Calculated properties

crystal, space group, case, theory, cell parameter a [angstrom], cell length b [angstrom], unit-cell parameter c [angstrom], density [g cm⁻³], average distance from each atom to its closest neighbor [angstrom], shortest As–neighbor distance in the first coordination shell [angstrom]
In₃AsSb₂, "Imm2, No. 44", at 4 GPa, DFT-PBEsol, 4.408, 13.22, 6.209, 6.085, 2.639, 2.579